When Hf3Co2Cu2Sb4 (P-4m2) (temperature: 300, bands: hse06, carriers: electrons, doping: 19) is calculated with AMSET without the carriers' screening of phonons (r²SCAN's bands fitted to HSE06's, with spin-orbit coupling), the S (AMSET, n$_e$ = 10¹⁹ cm⁻³, T = 300 K) is -264 uV/K.

When CsAlSe$_2$ (#15) is calculated with r2SCAN, the formation energy from the elements is -1.40 eV per atom.